At the r2SCAN+rVV10 level, Zr2RuPt3Si4 (P-4m2) (remark: doubtful: it includes the strain energy of another functional's geometry) shows a formation enthalpy of -0.99 eV/atom. According to rMS-RPBEl, MnTe5 (Cmmm) (remark: not the ground state; doubtful: it includes the strain energy of another functional's geometry) has a formation enthalpy of -0.10 eV/atom. At the MACE-MPA-0 (machine-learned potential) level, BaCuBi (P63/mmc) shows a formation enthalpy of -0.55 eV/atom. According to PBEsol, Pt2Ni3 (Immm) has a formation enthalpy of -0.08 eV/atom. According to r2SCAN+rVV10, Zn3GeS4 (Pmm2) has a formation enthalpy of -0.70 eV/atom. According to HSE06, Sr2Ag2PtO2Se2 (I4/mmm) has a formation enthalpy of -1.26 eV/atom. At the rev-vdW-DF2 level, Ta2WMoSe8 (P-6m2) shows a formation enthalpy of -0.70 eV/atom. At the r2SCAN level, ZrTi4N5 (I4/mmm) shows a formation enthalpy of -1.90 eV/atom.